Simulation summary

initially clean monoclinic HfO₂(1̄11) with 1.5 × 10¹⁴ O atoms per cm² replaced, each by 2 Br atoms, 1.31 nm² slab cell by rev-vdW-DF2//r²SCAN+rVV10 => vacuum level offset between the modified and unmodified surfaces (modified minus unmodified), referenced to the bulk-like region of the slab 0.62 eV
pristine Co(0001), ordered monolayer of the phosphonic acid C8H19O3P (R-PO(OH)2 → RPO3* + H2, R = octyl) by optB88-vdW on rev-vdW-DF2 geometries (remark: not checked against measurements; a small difference, which magnifies errors) => reaction energy ΔE_r per molecule inserted into the monolayer (from 3.17 to 3.81 molecules/nm², negative if downhill) -0.9 eV, reaction energy ΔE_r per molecule inserted into the monolayer (from 3.81 to 4.76 molecules/nm², negative if downhill) -4.7 eV
amorphous SiO₂ with 4.1 OH/nm², CF3COOH adsorbed, in-plane cell area 1.45 nm² by transition-state theory on ωB97M-V//r²SCAN+rVV10 (remark: not checked against measurements; one patch of a glass that a learned potential made; the slab has a lower form) => Arrhenius E_a for molecular desorption at 250 °C 0.88 eV, common logarithm of k_des in s⁻¹ for the molecularly adsorbed species leaving intact at 150 °C 7.3, common logarithm of k_des in s⁻¹ for the molecularly adsorbed species leaving intact at 250 °C 9.3, common logarithm of k_des in s⁻¹ for the molecularly adsorbed species leaving intact at 350 °C 10.7, common logarithm of k_des in s⁻¹ for the molecularly adsorbed species leaving intact at 450 °C 11.6
clean Si(100)-p(2×2) surface with asymmetric dimers, C atom (in C2H6Pt; bonded to 3 H and Pt; one of 2 alike) of reacted Pt(MeCp)Me3 (split into C8H13Pt (on Si) and CH3 (on Si)), coverage = 0.85/nm2 by HSE06 ΔSCF on r²SCAN+rVV10 geometries (remark: its lab check passed, but had no case like this; other products may be lower) => carbon 1s ionisation energy referred to the adsorbate-free surface's vacuum level after calibration against a single measured line 288.70 eV
AlH₂(Me-amd) adsorbed on the Al/Rh-terminated (110) surface of RhAl, Me-amd: N,N'-dimethylacetamidinate by RPBE//rev-vdW-DF2 (remark: the same calculation in rev-vdW-DF2 missed its lab check) => E_ads (negative if bound) -2.54 eV, reaction energy to form it from solid aluminum and gaseous CH₄, NH₃ and H₂ 2.45 eV
gas-phase reaction CH3CH2OH + Si(O)(OSiH3)3 → CH2CH2OH + Si(OH)(OSiH3)3, second reactant: a molecular model of a non-bridging oxygen, which is an Si-O radical; surface modeled: silica by transition-state theory with Eckart tunneling on ωB97M-V//ωB97X-D3(BJ) (remark: not checked against measurements; overstated, as the saddle lies below the reactants) => common logarithm of the limiting high-pressure reaction probability per collision at 100 °C -4.9, common logarithm of the limiting high-pressure reaction probability per collision at 200 °C -5.4, common logarithm of the limiting high-pressure reaction probability per collision at 300 °C -5.6, common logarithm of the limiting high-pressure reaction probability per collision at 400 °C -5.8
bixbyite In₂O₃(111) with a bridging hydroxyl coverage of 3.4 OH/nm², reaction O-H* + In(acac)3 → O-In(acac)2* + Hacac (first ligand exchange), in-plane supercell area 1.78 nm² by RPBE//r²SCAN+rVV10 (remark: not checked against measurements) => adsorption energy of the reactant before it reacts (negative values mean binding) 1.29 eV, overall reaction energy, from separated reactants to separated products 0.93 eV, overall reaction energy at the best site found, separated reactants to separated products 0.29 eV, reaction energy excluding product desorption (separated reactants to adsorbed products) 1.38 eV, product desorption energy -0.45 eV
H-terminated Si₀.₅Ge₀.₅(100)-(2×1) (one H per dimer atom) after addition of 2.4 HCl per nm², recoil ejection of GeH2 from the surface, single trajectory, recoil energy 5.174 eV, whole GeH₂ group kicked along the outward surface normal, 2 Ge–Ge bonds to the surface, group's Ge atom 3.11 Å below the topmost atom, 1.22 nm² cell, 0 K by r²SCAN molecular dynamics => force pulling the GeH₂ fragment back toward the surface at 16.19 fs 2.87 eV/Å, force pulling the GeH₂ fragment back toward the surface at 31.59 fs 3.23 eV/Å, force pulling the GeH₂ fragment back toward the surface at 53.59 fs 2.78 eV/Å, force pulling the GeH₂ fragment back toward the surface at 91.53 fs 0.97 eV/Å, force pulling the GeH₂ fragment back toward the surface at 146.98 fs -0.24 eV/Å, force pulling the GeH₂ fragment back toward the surface at 196.54 fs 0.14 eV/Å
monolayer of MoS2, one impact of a neutral 15 eV Ar atom, incident along the normal, aimed at a point 0.1 Å from the middle of the widest gap between the top atoms, on a line that passes 1.73 Å from S at the top and 1.87 Å from S at the top, slab at 0 K by r²SCAN molecular dynamics (remark: one trajectory, not a mean) => maximum penetration depth of Ar below the topmost surface atom (negative if above it) -0.39 Å, minimum projectile–Mo separation during the impact 2.71 Å, minimum projectile–S separation during the impact 2.12 Å, maximum recoil energy of any S target atom 1.02 eV, maximum recoil energy of any Mo target atom 1.33 eV
the reaction IrCl(CO)3(g) + Al(CH3)3(g) + 1/2 H2(g) → Ir(s) + Al(CH3)2Cl(g) + 3 CO(g) + CH4(g) by RPBE//rev-vdW-DF2 (remark: this method missed its lab check, putting depositions too far uphill) => ZPE-uncorrected reaction energy (electronic energies only) 0.18 eV, Δ_rG at 200 °C, p_i = 1 bar for every gas -1.44 eV, Δ_rG at 300 °C, p_i = 1 bar for every gas -1.77 eV, Δ_rG at 400 °C, p_i = 1 bar for every gas -2.08 eV
gaseous InF3(CO), name: carbonyltrifluoroindium by PBE0-D3(BJ)//ωB97X-D3(BJ) (remark: not checked against measurements; the ion is at best metastable) => adiabatic electron affinity EA_ad 2.17 eV, negative-ion vertical detachment energy 3.34 eV
the first intermediate in the aqueous cleavage of the Si-H bond of Si(OH)F2-H by HF2⁻, 3 further explicit waters, etchant at 1 mol/L, associative path; at this point: adduct by B3LYP-D4/C-PCM => internuclear distance of the scissile Si–H bond to the leaving group 1.473 Å
bare a-InGaZnO₄ surface, C atom (bonded to 3 H and In; C-In 2.16 Å) of intact adsorbed (3-dimethylaminopropyl)dimethylindium, coverage = 0.86/nm2 by HSE06 ΔSCF on r²SCAN+rVV10 geometries (remark: not checked against measurements; one small patch, and a learned potential made the glass; partly dissociated, with a bond stretched by over 18%; at best metastable, as a reacted form is lower) => core-level C 1s binding-energy shift (relative to C bonded to 3 H and In in gaseous InMe2(dmp)) 1.41 eV
surface reaction SiHOH_ads → OH_ads + SiH_ads over Ru(101̄1) by harmonic transition-state theory on optB88-vdW//rev-vdW-DF2 (remark: the same calculation in rev-vdW-DF2 missed its lab check on barriers) => log₁₀ of the forward rate constant k_f (s⁻¹) at 200 °C 4.5, log₁₀ of the forward rate constant k_f (s⁻¹) at 300 °C 5.9, log₁₀ of the forward rate constant k_f (s⁻¹) at 400 °C 6.8, log10 of the backward rate constant in site⁻¹ s⁻¹ at 300 °C and unit coverages 5.8
bare GaAs(110) surface, C atom (in CH3; bonded to 3 H, and to Ga of the surface) of reacted InMe3 (split into C2H6In (on As) and CH3 (on Ga)), coverage = 0.74/nm2 by PBEsol ΔSCF on r²SCAN+rVV10 geometries (remark: its lab check passed, but had no case like this; other products may be lower) => carbon 1s ionisation energy referred to the adsorbate-free surface's vacuum level after calibration against a single measured line 288.10 eV
c-boron nitride, V_B-Hᵢ pair, ground-state configuration in each charge state by HSE06 hybrid DFT (remark: not checked against measurements) => formation enthalpy change ΔH_f of the defect (q = -1, E_F = E_VBM) at -1.5% hydrostatic volumetric strain 85 meV, formation enthalpy change ΔH_f of the defect (q = -1, E_F = E_VBM) at +1.5% hydrostatic volumetric strain -93 meV, strain-induced change in formation energy of the defect in charge state -1 with the Fermi level at the valence band maximum, most favourable orientation, (001) biaxial strain of +2% -474 meV, formation energy at -1% strain under [110] uniaxial stress relative to the unstrained crystal, charge state -1, energetically most favourable orientation, Fermi level at the valence band maximum -40 meV, formation energy at +1% strain under [110] uniaxial stress relative to the unstrained crystal, charge state -1, energetically most favourable orientation, Fermi level at the valence band maximum -140 meV
oxygen interstitial in a-Ga₂O₃, peroxo species when q = 0, r(O–Ga) = 1.97, 2.01 Å and, for the partner atom, r(O′–Ga) = 1.88, 2.12 Å by HISS (remark: a learned potential made the glass; not checked against measurements, and a related check on crystals missed; a single hole may be bound too weakly; one site in one model) => effective two-electron correlation energy (U_eff) -0.90 eV
Mo (Im-3m), free-standing 1.78 nm thick (110) film, 8 atomic layers, with 7.1 H atoms/nm² adsorbed in an ordered layer on the top face, 300 K, current along [001] by RPBE on rescaled r²SCAN geometries (remark: not checked against measurements) => width-normalised ballistic conductance for a chemical potential shift of -0.2 eV 24.7 G₀/nm, width-normalised ballistic conductance for a chemical potential shift of -0.1 eV 25.6 G₀/nm, width-normalised ballistic conductance for a chemical potential shift of +0.1 eV 26.6 G₀/nm, width-normalised ballistic conductance for a chemical potential shift of +0.2 eV 28.4 G₀/nm
amorphous Ga-Zn oxide (Ga:Zn = 1:1), O atom (bonded to 1 Ga and 2 Zn at 1.84 to 2.00 Å), defect-free, quenched sample 1 by r2SCAN meta-GGA (remark: such values missed their lab check; a learned potential made the glass) => ¹⁷O quadrupolar coupling constant C_Q 5.34 MHz, EFG asymmetry parameter η 0.42
amorphous hydrogenated silicon carbonitride (a-SiCN:H) containing 39 at.% hydrogen (Si₃₆N₂₂C₂₈H₅₄ model), reaction Si-H + HBr → Si-Br + H2 of one molecule with one Si-H bond, for a representative 1.5 Å bond between the Si under attack (bound to 1 H, 1 N, 2 C) and the leaving-group H (bound to 1 Si) by r²SCAN+rVV10 (remark: barely checked against measurements; the glass is a bond-switching model; probably about 0.2 eV too low, to judge by coupled cluster on molecules) => reaction barrier measured from the free molecule and the empty glass 0.71 eV, E_TS − E(lowest state of the molecule beside the bond) 1.22 eV
polar orthorhombic (Pca21) HfO2 with Y on 6.25% of the cation sites and compensating vacancies on 1.56% of the O sites, (111) film at +2% biaxial strain, one quasi-random Hf30Y2O63 cell by r²SCAN+rVV10 => mean Z* of Y 3.95 e, mean Z* of Hf 5.17 e, mean Z* of O -2.59 e
gas-phase reaction TiEt → Ti + Et by a collision-limit estimate on ωB97M-V//PBE0-D3(BJ) (remark: not checked against measurements; a ground state's spin is unsure) => log10(k∞,max/s⁻¹) at 200 °C -3.2, log10(k∞,max/s⁻¹) at 300 °C 0.2, log10(k∞,max/s⁻¹) at 400 °C 2.6
amorphous mixed oxide of indium, gallium and zinc in the atomic proportions 1:1:2, O vacancy holding one H (charge 0; as H on metal; the missing O was bonded to 1 In and 2 Zn; nearest metals In at 1.6 Å, Zn at 2.2 Å, Zn at 2.4 Å, Zn at 3.1 Å and Ga at 3.4 Å) by r2SCAN meta-GGA (remark: not checked against measurements; a learned potential made the glass; it may ionize in a larger cell; this form is never the stable one in HSE06) => square root of the second central moment of the full EPR spectrum due to In, Ga and H hyperfine interactions 339.0 mT, overall ESR hyperfine broadening from In, Ga and H nuclei (standard deviation σ, single dominant nucleus excluded) 32.7 mT, spin PR (fraction of the ~160-atom supercell) 0.049
4H-SiC (P63mc), Mg on Si's site, in its lowest form at each charge by HSE06 hybrid DFT (remark: not checked against measurements) => thermodynamic transition level ε(0/-1) relative to the valence band maximum at a hydrostatic volumetric strain of -1.5% 0.786 eV, thermodynamic transition level ε(0/-1) relative to the valence band maximum at a hydrostatic volumetric strain of +1.5% 0.776 eV, (0/-1) charge transition level above the VBM at -2% biaxial strain in the (001) plane 0.797 eV, (0/-1) charge transition level above the VBM at +2% biaxial strain in the (001) plane 0.606 eV, ε(0/-1) − E_VBM for the lowest-energy orientation under [100] uniaxial stress at -1% strain 0.711 eV, ε(0/-1) − E_VBM for the lowest-energy orientation under [100] uniaxial stress at +1% strain 0.698 eV
BPt₂ (P6₃/mmc), r2SCAN lattice parameters and atomic positions by HSE06 + Boltzmann transport with a constant mean free path (remark: not checked against measurements; the lattice has imaginary phonons at 295 K in one or more functionals) => transverse orbital magnetoresistance Δρ/ρ at Bλ = 100 T nm (averaged over three axes) 0.79 %, transverse orbital magnetoresistance Δρ/ρ at Bλ = 1000 T nm (averaged over three axes) 26 %, longitudinal orbital magnetoresistance Δρ/ρ at Bℓ = 100 T nm, averaged over three axes 0.28 %, longitudinal orbital magnetoresistance Δρ/ρ at Bℓ = 1000 T nm, averaged over three axes 7.5 %
cubic diamond (carbon), Bᵢ defect, charge +1, atom: C with 4 C at 1.40 to 1.58 Å, 2.2 Å from the defect by PBEsol ΔSCF on r²SCAN geometries (remark: such values missed their lab check) => C 1s core-level shift relative to the perfect crystal 1.26 eV
surface reaction NH(ads) → H(ads) + N(ads) on Si-terminated t-MoSi₂(112), t = tetragonal by harmonic transition-state theory on optB88-vdW//rev-vdW-DF2 (remark: the same calculation in rev-vdW-DF2 missed its lab check on barriers; the surface itself rearranges) => log10 of the backward rate constant in site⁻¹ s⁻¹ at 300 °C and unit coverages 1.3
conversion of adsorbed Al(C₂H₅)₃Cl and adsorbed Ta(CH₃)₃Cl into adsorbed Ta(C₂H₅)(CH₃)₃Cl and adsorbed Al(C₂H₅)₂Cl on Al-terminated Al₃Ta(110) by rev-vdW-DF2 (remark: this method missed its lab check; the barrier may be too low, as DFT didn't follow the whole path; a much lower path may exist; an earlier saddle may be higher) => ΔE‡ from the separately adsorbed reactants 1.89 eV
intermediate in the aqueous cleavage of the Si-O bond of Si(CH3)2(OH)-OSi(OH)3 (a cluster model of a low-k organosilicate) by OH⁻, 3 further explicit waters, etchant at 1 mol/L, associative path; at this point: adduct by ωB97M-V/SMD//B3LYP-D4 => Wiberg bond index (WBI) for the Si-O bond to the departing group 0.66, partial charge on the central Si from IAO population analysis 1.67 e, IAO charge q(O) of the leaving atom -1.01 e
free pair of neutral boron and bismuth atoms, lowest electronic state found, unrestricted calculation by scalar-relativistic r²SCAN => N_α − N_β at R = 1.2 Å 0.00, N_α − N_β at R = 1.3 Å 0.00, N_α − N_β at R = 1.4 Å 0.00, N_α − N_β at R = 1.5 Å 0.00, N_α − N_β at R = 1.6 Å 0.00, N_α − N_β at R = 1.8 Å 2
amorphous mixed oxide of indium, gallium and zinc in the atomic proportions 2:2:1, O atom (of a hydroxyl; neighbours Zn at 2.02 Å (which has 4 O), In at 2.12 Å (5 O); H at 0.978 Å; 0.98 Å from the defect) at interstitial H (charge +1; as a hydroxyl; nearest metals Zn at 2.4 Å, In at 2.4 Å, Zn at 2.6 Å, Ga at 2.7 Å and Zn at 2.9 Å) by HSE06 on r²SCAN geometries (remark: such values missed their lab check; a learned potential made the glass) => ¹⁷O quadrupolar coupling constant C_Q 6.84 MHz, EFG asymmetry parameter η 0.52
(0001)-oriented beta-Si₃N₄ with 6.0 NH₂ plus 6.0 NH per nm² of surface, recoil ejection of Si(NH2) from the surface, individual trajectory after a 22.62 eV surface-normal kick toward the vacuum on Si(NH₂) as a whole, linked to the slab by 3 Si–N bonds, its Si located 2.27 Å below the uppermost atom, 1.50 nm² cell at 0 K by r²SCAN molecular dynamics => maximum slab-atom displacement d_max as the Si(NH₂) clears the surface 1.71 Å